First-principles data

amorphous InGaZnO4, O atom (bonded to 1 In, 1 Ga and 1 Zn at 1.86 to 2.09 Å), defect-free, quenched sample 1 | LAK on r2SCAN geometries (remark: such values missed their lab check; a learned potential made the glass) | quadrupole coupling C_Q of ¹⁷O 4.19 MHz